r2SCAN run on GaBiO3 (P21/c), (001) facet, 3.8 Å thick film finished: γ_surf = 0.40 J/m^2
r2SCAN+SOC run on Rh3W (P63/mmc), (10-11) facet, 12.7 Å thick film (remark: doubtful: it includes the strain energy of another functional's geometry) finished: γ_surf = 3.06 J/m^2
r2SCAN+D4 run on CuAg3 (P-6m2), (11-20) facet, 7.0 Å thick film (remark: doubtful: the cells may differ in a second way, such as a distortion that only some of them made, so their differences needn't come from the stated change) finished: γ_surf = 1.24 J/m^2
PBEsol run on Ni2HfCa (P4/mmm), (110) facet, 9.1 Å thick film finished: γ_surf = 1.25 J/m^2
HSE06 run on PtHf6Se2 (P-62m), (10-10) facet, 12.8 Å thick film (remark: doubtful: it includes the strain energy of another functional's geometry) finished: γ_surf = 1.21 J/m^2
LDA run on wurtzite BP (P63mc), (10-10) facet, 16.5 Å thick film (remark: doubtful: it includes the strain energy of another functional's geometry) finished: γ_surf = 1.78 J/m^2
r2SCAN+SOC run on Ru (R-3m), (11-20) facet, 4.0 Å thick film (remark: doubtful: it includes the strain energy of another functional's geometry) finished: γ_surf = 3.28 J/m^2
PBEsol run on Pt2Sc2Mg (P4/mbm), (100) facet, 14.9 Å thick film finished: γ_surf = 1.63 J/m^2
WC run on Al2VTi (P4/mmm), (110) facet, 9.6 Å thick film (remark: doubtful: it includes the strain energy of another functional's geometry) finished: γ_surf = 1.87 J/m^2
PET-OMat-S (machine-learned potential) run on Al3NiPt (P3m1), (11-20) facet, 6.2 Å thick film finished: γ_surf = 1.43 J/m^2
LDA run on RuMo2Te4 (P-1), (001) facet, 14.1 Å thick film (remark: doubtful: it includes the strain energy of another functional's geometry) finished: γ_surf = 0.36 J/m^2
optB86b-vdW run on SnCaO3 (Cmcm), (110) facet, 6.0 Å thick film (remark: doubtful: it includes the strain energy of another functional's geometry) finished: γ_surf = 1.58 J/m^2
MS-B86bl run on In2PAs (P-6m2), (11-20) facet, 3.9 Å thick film (remark: doubtful: it includes the strain energy of another functional's geometry) finished: γ_surf = 0.18 J/m^2
PET-OMAD-S (machine-learned potential) run on MgYRh (P-62m), (10-10) surface, 18.8 Å film finished: γ_surf = 1.21 J/m^2
HSE06 run on InNb2Ti2 (C2/m), (010) facet, 11.1 Å thick film (remark: doubtful: it includes the strain energy of another functional's geometry) finished: γ_surf = 2.03 J/m^2
SevenNet-l3i5 (machine-learned potential) run on CuCo4Sc5 (P4/mmm), (101) facet, 12.0 Å thick film finished: γ_surf = 1.59 J/m^2